First-principles data

We ran r²SCAN on Hf₇B₆CN₂ in No. 65 and found that its main component V_zz of the EFG tensor at C is -1.04 ×10²¹ V/m², its EFG asymmetry parameter η at the C site is 0.52, its main component V_zz of the EFG tensor at N is -2.18 ×10²¹ V/m², its EFG asymmetry parameter η at the N site is 0.25, its N quadrupolar coupling magnitude is 1.08 MHz and its frequency of the uppermost N NQR line is 0.877 MHz.